First-principles data

Task: estimate the r²SCAN result for the (001) facet of Ta₄TiC₅ (Immm, orthorhombic) (7.8 Å film).
Answer: surface energy 3.49 J/m²

Task: estimate the PET-OMat-S (machine-learned potential) result for the (0001) facet of Pt₃Sn (P6₃/mmc, hexagonal) (6.9 Å film).
Answer: surface energy 1.00 J/m²

Q: What does vdW-DF2 give for the (110) facet of YSc₂Cu (Cmcm, orthorhombic) (12.7 Å film) (remark: doubtful: it includes the strain energy of another functional's geometry)?
A: The surface energy is 1.31 J/m².

Q: What does HSE06 give for the (11-20) surface of Zr3C2 (R-3m) (8.3 Å film) (remark: doubtful: it includes the strain energy of another functional's geometry)?
A: The surface energy is 2.68 J/m².

Task: estimate the PBEsol result for the (11-20) facet of ordered Rb₀.₅K₁.₅NaAs (P3m1, trigonal) (13.3 Å film).
Answer: surface energy 0.33 J/m²

Task: estimate the PET-MAD-S 1.6 (machine-learned potential) result for the (100) facet of Pd₈Au₂Te (C2/m, monoclinic) (20.6 Å film).
Answer: surface energy 1.56 J/m²

Task: estimate the optPBE-vdW result for the (110) facet of SrY₃In₂ (Pmc2₁, orthorhombic) (9.3 Å film) (remark: doubtful: it includes the strain energy of another functional's geometry).
Answer: surface energy 1.02 J/m²

Task: estimate the PET-MAD-S 1.6 (machine-learned potential) result for the (11-20) facet of Ca₂TeCl₂ (P-3m1, trigonal) (9.0 Å film).
Answer: surface energy 0.48 J/m²

Q: What does HSE06 give for the (110) facet of Sc₃Au₂Cu (P4/mmm, tetragonal) (7.0 Å film) (remark: doubtful: it includes the strain energy of another functional's geometry)?
A: The surface energy is 1.30 J/m².

Q: What does MACE-MPA-0 (machine-learned potential) give for the (100) facet of Fe₃PtNi₂ (Pmma, orthorhombic) (3.6 Å film)?
A: The surface energy is 2.03 J/m².

Q: What does r²SCAN give for the (001) surface of ScAu2Si (Cmcm) (3.5 Å film)?
A: The surface energy is 1.66 J/m².

Q: What does PBEsol give for the (110) surface of Sb2OS2 (Cmc21) (14.8 Å film)?
A: The surface energy is 0.34 J/m².

Q: What does PET-MAD-S 1.6 (machine-learned potential) give for the (001) surface of Sc3Te4 (C2/m) (6.3 Å film)?
A: The surface energy is 0.93 J/m².

Task: estimate the r2SCAN+SOC result for the (11-20) facet of BaCuBi (P-6m2, hexagonal) (6.9 Å film).
Answer: surface energy 0.65 J/m²

Task: estimate the PBEsol result for the (001) facet of Au₃In₂Bi₂ (C2/m, monoclinic) (11.5 Å film).
Answer: surface energy 0.30 J/m²

Task: estimate the PBEsol result for the (100) surface of Au8ZnAl2 (P-1) (9.0 Å film) (remark: doubtful: the cells may differ in a second way, such as a distortion that only some of them made, so their differences needn't come from the stated change).
Answer: surface energy 1.04 J/m²